| compound | case | functional | remark | result |
|---|---|---|---|---|
| amorphous oxide of In and Ga in the atomic ratio 1:5 | Ga atom (bonded to 5 O; 3.76 Å from the defect) at an O vacancy with one H 2.9 Å away (charge -1; as H on metal; the missing O was bonded to 4 Ga; the metals nearest to the vacant site are Ga at 1.4 Å, Ga at 1.5 Å, Ga at 2.4 Å, Ga at 3.5 Å and Ga at 3.8 Å) | r2SCAN | such values missed their lab check; a learned potential made the glass; metals trap two of the electrons, and in HSE06 such forms are almost never as stable as charge +1 | C_Q (e²qQ/h) of ⁷¹Ga -25.1 MHz; asymmetry parameter η of the electric field gradient tensor 0.53 |
| amorphous oxide of Ga and Zn in the atomic ratio 5:1 | Ga atom (bonded to 4 O; 3.82 Å from the defect) at an O vacancy (charge 0; the missing O was bonded to 2 Ga and 1 Zn; nearest metals Ga at 1.6 Å, Ga at 1.7 Å, Zn at 2.6 Å, Ga at 3.0 Å and Ga at 3.3 Å) | LAK on r2SCAN geometries | such values missed their lab check; a learned potential made the glass | C_Q (e²qQ/h) of ⁷¹Ga 18.7 MHz |
| amorphous In-Ga-Zn oxide (In:Ga:Zn = 1:4:1) | Ga atom (bonded to 4 O; 3.33 Å from the defect) at an O vacancy holding one H (charge +1; as H on metal; the missing O was bonded to 3 Ga and 1 Zn; nearest metals Ga at 1.8 Å, Ga at 2.0 Å, Ga at 2.4 Å, Zn at 2.6 Å and Ga at 3.6 Å) | HSE06 on r2SCAN geometries | such values missed their lab check; a learned potential made the glass | C_Q (e²qQ/h) of ⁷¹Ga 11.6 MHz |
| amorphous oxide of In and Ga in the atomic ratio 1:2 | Ga atom (bonded to 4 O; 3.27 Å from the defect) at interstitial H (charge -1; as H on metal; nearest metals Ga at 1.5 Å, Ga at 1.9 Å, Ga at 2.8 Å, In at 3.0 Å and Ga at 3.1 Å) | HSE06 on r2SCAN geometries | such values missed their lab check; a learned potential made the glass; usually not the lowest form at this charge; the sign means little, as η is near 1 | C_Q (e²qQ/h) of ⁷¹Ga -12.0 MHz |
| Ga₂O₃ in the amorphous state | Ga atom (bonded to 5 O at 1.88 to 2.00 Å) (the higher in coupling of 2 such), defect-free, quenched sample 5 | r2SCAN | such values missed their lab check; a learned potential made the glass; the sign means little, as η is near 1 | C_Q (e²qQ/h) of ⁷¹Ga 20.7 MHz; asymmetry parameter η of the electric field gradient tensor 0.97 |
| non-crystalline In–Ga–Zn oxide with [In]:[Ga]:[Zn] = 2:3:1 | Ga atom (bonded to 5 O; 2.58 Å from the defect) at interstitial H (charge +1; as a hydroxyl; nearest metals Ga at 2.6 Å, Ga at 2.6 Å, In at 2.7 Å, Zn at 2.8 Å and Ga at 2.8 Å) | r2SCAN | such values missed their lab check; a learned potential made the glass; includes a lasting rearrangement of the glass; the sign means little, as η is near 1 | C_Q (e²qQ/h) of ⁷¹Ga -22.5 MHz; asymmetry parameter η of the electric field gradient tensor 0.90 |
| amorphous oxide of Ga and Zn in the atomic ratio 2:1 | Ga atom (bonded to 5 O; 3.17 Å from the defect) at interstitial H (charge +1; as a hydroxyl; nearest metals Ga at 2.3 Å, Zn at 2.5 Å, Zn at 2.5 Å, Ga at 2.9 Å and Ga at 3.1 Å) | HSE06 on r2SCAN geometries | such values missed their lab check; a learned potential made the glass; the sign means little, as η is near 1 | C_Q (e²qQ/h) of ⁷¹Ga 21.6 MHz |
| amorphous oxide of Ga and Zn in the atomic ratio 1:1 | Ga atom (bonded to 4 O at 1.81 to 1.92 Å) (the 2nd highest in coupling of 6 such), defect-free, quenched sample 3 | HSE06 on r2SCAN geometries | such values missed their lab check; a learned potential made the glass | C_Q (e²qQ/h) of ⁷¹Ga 14.5 MHz |
| non-crystalline In–Ga–Zn oxide with [In]:[Ga]:[Zn] = 1:2:1 | Ga atom (bonded to 4 O; 3.75 Å from the defect) at interstitial H (charge +1; as a hydroxyl; nearest metals In at 2.6 Å, Zn at 2.7 Å, In at 2.8 Å, Zn at 2.9 Å and In at 3.0 Å) | LAK on r2SCAN geometries | such values missed their lab check; a learned potential made the glass | C_Q (e²qQ/h) of ⁷¹Ga 19.7 MHz |